Calculated properties

1. polar orthorhombic (Pca21) HfO2 with Sr on 3.12% of the cation sites and compensating vacancies on 1.56% of the O sites, (111) film at +2% biaxial strain, one quasi-random Hf31SrO63 cell, uniform polarization reversal with the polar and spacer layers swapping roles: DFT-PBEsol (remark: the same calculation in r2SCAN+rVV10 missed its lab check; another path to the same state is lower; real films switch at far lower fields) intrinsic coercive field from the path's steepest slope (forward) 12.6 MV/cm, intrinsic coercive field from the path's steepest slope (backward) 12.9 MV/cm